Simulation summary

When a (1 0 0) slab of TaGa2Al (I4/mmm) (3.8 Å thick) is calculated with r2SCAN, the calculated band gap is 0.00 eV.
We ran LDA on a Cd-on-Mn substitution (next to 4 Co and 4 Mn) in Mn2CoAl (F-43m) (on 1 of 16 sublattice sites) (remark: doubtful) and found that its M_tot per cell is 27.07 μB and its largest atomic spin magnetic moment is 2.684 μB.
When a (1 1 0) slab of NbW5Mo4 (P4/mmm) (4.5 Å thick) is calculated with HISS, the DOS near EF (about ±0.2 eV) is 0.882 states/eV per atom.
We ran r2SCAN on a (0 1 0) slab of Ra2AuO3 (Immm) (8.9 Å thick) and found that its surface formation energy is 0.41 J/m².
We ran PET-MAD-S 1.6 (machine-learned potential) on In3Ga2AlGeSb5 (Fmm2) (far configuration) and found that its pair association energy (negative favors association) is -0.025 eV.
We ran HSE12 on a (11-20) slab of Ti2CuAl4 (R3m) (7.0 Å thick) and found that its WF is 3.82 eV.
When an As-on-Mg substitution in magnesium metasilicate post-perovskite (Cmcm) (on 1 of 6 sublattice sites) is calculated with r2SCAN, the M_tot per cell is 1 μB and the largest atomic spin magnetic moment is 0.272 μB.
When NbVO5 (Pnma) is calculated with r2SCAN0, the calculated largest spacing between adjacent energy levels near the Fermi level is 4.299 eV and the calculated HOMO-LUMO energy gap ΔEHL is 4.299 eV.
We ran PET-OMat-S (machine-learned potential) on Zn2Sn2AsSb3 (C2) and found that its shear modulus (VRH average) is 22.34 GPa, its modulus of elasticity (Hill average) is 56.85 GPa, its ν (Hill average) is 0.273, its isotropic aggregate VP is 3.639 km s⁻¹, its polycrystalline shear wave velocity is 2.035 km s⁻¹ and its Debye temperature derived from elastic moduli is 214.5 K.
We ran HISS on a (11-20) slab of RbKCd2As2 (P-3m1) (4.5 Å thick) (remark: doubtful: it includes the strain energy of another functional's geometry) and found that its surface formation energy is 0.38 J/m².
We ran PBEsol on neutral antisite Al on the Hf sublattice in Hf2Zr2Al3 (Cmmm) (supercell size: 28 atoms, reference: pure elements) and found that its defect formation energy is 0.53 eV.
We ran r2SCAN+SOC on neutral antisite Se on the B sublattice in Y5BSe4 (I4/m) (supercell size: 40 atoms, reference: pure elements) (remark: doubtful: it includes the strain energy of another functional's geometry) and found that its defect formation energy is -2.75 eV.